Computed values

Calculations on Ba2AuBi (Fm-3m) with r2SCAN+rVV10 yield a ΔE_f of -1.03 eV per atom.

Calculations on Sr2Cu2O5 (Pbam) with r2SCAN yield a B_0 of 125 GPa.

With r2SCAN, we obtain for Zn3Sc2N4 (P63/mmc) a volume per atom of 11.4 Å³ per atom.

With r2SCAN+rVV10, we obtain for Bi2S5 (P-1) a computed smallest direct gap of 1.20 eV.

Calculations on Co3Sn7 (Im-3m) with r2SCAN yield a total magnetic moment per atom of 0.00 μB/atom.

With r2SCAN+rVV10, we obtain for CoGaSn2Sb3 (Pmn21) a total magnetic moment per atom of 0.00 μB/atom.

Calculations on FeScTaO5 (P21/c) with r2SCAN+U yield a density ρ of 6.40 g/cm3 and an energy above the convex hull of competing phases of 29 meV atom⁻¹.

Calculations on HfSn2 (Cmcm) with r2SCAN yield a volume per atom of 22.7 Å³ per atom.

Calculations on K2NiAs2 (Cmcm) with HSE06 yield a computed E_g of 1.40 eV.

Calculations on Mo2FeAl8 (C2/m) with r2SCAN yield a B_0 of 140 GPa.

Calculations on BaTiO (P2) with r2SCAN yield a volume per atom of 30.2 Å³ per atom.

Calculations on half-Heusler MgNiBi with r2SCAN yield a density ρ of 8.10 g/cm3, an energy above the convex hull of competing phases of -32 meV atom⁻¹ and a DOS at the Fermi level of 0.48 per eV per atom.

Calculations on Cu3InAlBi3 (P1) with r2SCAN+rVV10 yield a volume per atom of 22.0 Å³ per atom.

With r2SCAN, we obtain for Mn3Ni (P-4m2) a density ρ of 7.12 g/cm3, an energy above the convex hull of competing phases of 30 meV atom⁻¹, a crystal binding energy relative to isolated atoms of 3.70 eV per atom and a DOS at the Fermi level of 0.69 per eV per atom.

Calculations on Ba2La2NbAs5 (P-1) with r2SCAN yield a volume per atom of 30.0 Å³ per atom.

Calculations on BaMgMoO5 (P63/mmc) with r2SCAN yield a volume per atom of 15.8 Å³ per atom.

Calculations on Li2GeIrO6 (R3) with r2SCAN yield a volume per atom of 10.2 Å³ per atom.

Calculations on ThFe2B2 (I4/mmm) (double counting: fixed, bands: pbesol, kelvin: 600) with PBEsol+DMFT at 600 K with a fixed double counting, paramagnetic yield an E_g (DMFT, paramagnetic) of 0.0 eV, a correlation-induced mass enhancement calculated with DMFT of 1.67, a γ_DMFT per f.u. of 25.0 mJ/(mol K²), a largest screened local moment along one axis from paramagnetic DMFT of 0.60 μ_B and a highest DMFT-calculated instantaneous local moment along the quantization axis of 1.84 μ_B.

Calculations on Ba3SrY2Sb2O12 (R3) with HSE06 yield a ΔE_f of -2.75 eV per atom.

Calculations on CuTa2Se4 (F-43m) with r2SCAN+rVV10 yield a volume per atom of 20.9 Å³ per atom.

With r2SCAN, we obtain for Hf4NiB (P21/m) a ΔE_f of -0.32 eV per atom.

Calculations on SrBiCdFeO6 (P21) with r2SCAN+U yield a B_0 of 154 GPa.

Calculations on ZnNiRuO4 (Imm2) with r2SCAN+U yield a B_0 of 183 GPa.

Calculations on YCoCdZn3 (R3m) with r2SCAN yield a volume per atom of 16.2 Å³ per atom.